First-principles data

bare silicon (001) wafer surface, 2×1 reconstructed, reaction Si2Cl6(g) → Si2Cl5* + Cl* (dissociative adsorption; the two halves go to the two atoms of one dimer) at whichever two nearby dimer atoms give the lowest path (bare Si and bare Si), surface supercell of 2.36 nm² by transition-state theory on r²SCAN+rVV10 (remark: this method missed its lab check on barriers; a lower path may exist) => log10 of the rate of crossing the barrier in s⁻¹ (from the gas at 1 Torr, per free site, 400 °C) 1.4, log10 of the rate of crossing the barrier in s⁻¹ (from the gas at 1 Torr, per free site, 600 °C) 1.2, log10 of the rate of crossing the barrier in s⁻¹ (from the gas at 1 Torr, per free site, 800 °C) 1.1, log10 of the rate of crossing the barrier in s⁻¹ (from the gas at 1 Torr, per free site, 1000 °C) 1.1, log10 of the rate constant of crossing the barrier in s⁻¹ (from the adsorbed state, 400 °C) 9.6, log10 of the rate constant of crossing the barrier in s⁻¹ (from the adsorbed state, 600 °C) 10.2